We ran r2SCAN on La2Ir3CuSi4 (space group P-4m2) and found that its colour CIELAB (L*) is 76, its colour CIELAB (a*) is 1, its colour CIELAB (b*) is 14 and its colour CIELAB (C*) is 14.

We ran r2SCAN on Ba3Sr13 (space group Amm2) and found that its bulk modulus is 11 GPa.

We ran r2SCAN on YMgIr (space group Pnma) and found that its mean Bader basin volume (Y) is 15.8 Å³, its mean Bader basin volume (Mg) is 6.5 Å³ and its mean Bader basin volume (Ir) is 39.0 Å³.

When SrAu2In6 (space group P4/mmm) is calculated with r2SCAN (remark: elastically unstable), the elastic constant (C11) is 64.7 GPa, the elastic constant (C12) is 50.6 GPa, the elastic constant (C13) is 41.3 GPa, the elastic constant (C33) is 75.3 GPa, the elastic constant (C44) is -25.9 GPa and the elastic constant (C66) is 11.4 GPa.